First-principles data

Task: estimate the r2SCAN meta-GGA result for MoNbSi4 (#12).
Answer: DOS near EF (about ±0.2 eV) 0.266 states/eV per atom

Task: estimate the HSE06 hybrid DFT result for Al2Ni3Y (#65) (same cell size and shape as YNi3Ga2).
Answer: DOS near EF (about ±0.2 eV) 0.539 states/eV per atom

Task: estimate the WC result for Ru2V (#71) (under biaxial strain of -1.6% in the (100) plane).
Answer: DOS near EF (about ±0.2 eV) 1.416 states/eV per atom and Fermi-surface average of vF 3.297 10⁵ m/s

Q: What does vdW-DF2 give for GeIr3La2 (#166)?
A: The DOS near EF (about ±0.2 eV) is 0.624 states/eV per atom.

Q: What does DFT (PBEsol) give for CNNbTa (#44)?
A: The DOS near EF (about ±0.2 eV) is 0.590 states/eV per atom, the Fermi-surface average of vF is 3.145 10⁵ m/s, the Voigt–Reuss–Hill shear modulus is 213.2 GPa, the Young's modulus (Voigt–Reuss–Hill average) is 523.9 GPa, the polarization-averaged intraband plasma energy is 4.256 eV and the product of resistivity and electron mean free path, averaged over directions is 9.673 10⁻¹⁶ Ω m².

Q: What does r2SCAN+SOC give for ordered In0.5Al0.25Ga0.25S (#121)?
A: The DOS near EF (about ±0.2 eV) is 0.038 states/eV per atom.

Task: estimate the mBEEF result for BiSb3Sc4 (#65).
Answer: DOS near EF (about ±0.2 eV) 0.155 states/eV per atom

Task: estimate the vdW-DF-C09 result for Si2Ta2W (#127).
Answer: DOS near EF (about ±0.2 eV) 0.530 states/eV per atom

Task: estimate the optPBE-vdW result for CaCu2GeTi (#119) (same cell size and shape as CaTiIr2Ge).
Answer: DOS near EF (about ±0.2 eV) 0.612 states/eV per atom

Task: estimate the LDA+U result for Er2O2Sb (#139).
Answer: DOS near EF (about ±0.2 eV) 1.899 states/eV per atom, spin polarisation near the Fermi level -90.77 % and largest local magnetic moment (spin contribution) 2.691 μ_B

Q: What does TM give for CoNi (#166)?
A: The DOS near EF (about ±0.2 eV) is 1.062 states/eV per atom, the Fermi-surface average of vF is 3.531 10⁵ m/s, the spin polarisation near the Fermi level is -71.85 % and the largest local magnetic moment (spin contribution) is 1.728 μ_B.
When CoNi (Fm-3m) is measured, the ordered moment is 1.8 μB (for Co, neutron diffraction).

Q: What does BEEF-vdW give for Ir4Mg3Ta (#123)?
A: The DOS near EF (about ±0.2 eV) is 0.216 states/eV per atom.

Q: What does HSE12s give for ordered InAs0.25Sb0.75 (#160)?
A: The DOS near EF (about ±0.2 eV) is 0.025 states/eV per atom.

Q: What does HSE06 hybrid DFT give for MgTiCu4 (Cmmm)?
A: The DOS near EF (about ±0.2 eV) is 0.324 states/eV per atom, the Voigt–Reuss–Hill shear modulus is 49.29 GPa, the Young's modulus (Voigt–Reuss–Hill average) is 129.2 GPa, the Poisson's ratio (Voigt–Reuss–Hill average) is 0.311, the longitudinal wave velocity of the polycrystalline aggregate is 5.197 km s⁻¹ and the speed of sound (shear waves, polycrystal) is 2.724 km s⁻¹.

Task: estimate the OFR2 result for MnW3 (#225).
Answer: DOS near EF (about ±0.2 eV) 0.845 states/eV per atom, spin polarisation near the Fermi level 51.53 % and largest local magnetic moment (spin contribution) 1.917 μ_B

Task: estimate the HSE06 hybrid DFT result for Cd5Cu (P4/mmm) (remark: doubtful: it relaxed to a cell whose proportions differ from the given one's by over 8%).
Answer: DOS near EF (about ±0.2 eV) 0.286 states/eV per atom

Q: What does DFT (PBEsol) give for Pb4SiGe3 (R3m)?
A: The DOS near EF (about ±0.2 eV) is 0.387 states/eV per atom.

Task: estimate the r2SCAN meta-GGA result for MoSi2-type PdZr2 (#139).
Answer: DOS near EF (about ±0.2 eV) 0.644 states/eV per atom and Fermi-surface average of vF 4.476 10⁵ m/s

Q: What does PBEsol+D3(BJ) give for ordered Sn0.5Ge0.4Si0.1 (#160)?
A: The DOS near EF (about ±0.2 eV) is 0.150 states/eV per atom.

Task: estimate the r2SCAN meta-GGA result for MgNbNi2 (P4/mmm) (remark: doubtful).
Answer: DOS near EF (about ±0.2 eV) 0.591 states/eV per atom and Fermi-surface average of vF 3.900 10⁵ m/s

Q: What does DFT (PBEsol) give for BaPd2Ga (R-3m)?
A: The DOS near EF (about ±0.2 eV) is 0.471 states/eV per atom, the Fermi-surface average of vF is 5.099 10⁵ m/s, the Voigt–Reuss–Hill shear modulus is 22.41 GPa, the Young's modulus (Voigt–Reuss–Hill average) is 59.74 GPa, the C11 is 113.1 GPa and the C12 is 52.59 GPa.

Task: estimate the HISS result for InIr2Sc (#225) (same cell size and shape as ScNi2In).
Answer: DOS near EF (about ±0.2 eV) 0.072 states/eV per atom

Q: What does r2SCAN+rVV10 give for SiTi3 (#223)?
A: The DOS near EF (about ±0.2 eV) is 1.392 states/eV per atom.

Task: estimate the HSE06 hybrid DFT result for Hf2NTiV (#123) (same cell size and shape as Hf2TiTaN).
Answer: DOS near EF (about ±0.2 eV) 0.382 states/eV per atom, spin polarisation near the Fermi level -17.03 % and largest local magnetic moment (spin contribution) 2.626 μ_B